First-principles data

With PET-OMAD-S (machine-learned potential), we obtain for rhombohedral AgPtRu₂ (R3m, #160) a K0 of 223 GPa.
Calculations on the (11-20) facet of trigonal Ga₂ZnAu₂La (P-3m1, #164) (6.6 Å film) with PBEsol yield a DOS near EF (about ±0.2 eV) of 0.723 states/eV per atom.
Calculations on tetragonal CrMn₂GeN (I4/mcm, #140) with HSE06 (remark: doubtful: it includes the strain energy of another functional's geometry) yield a heat of formation of 0.24 eV atom⁻¹.
Calculations on a sheet of Mn2Ga2Se5 (P-3m1) (1 layer) with r2SCAN+SOC (remark: not the ground state) yield a net magnetic moment μ of 1.11 μB per atom.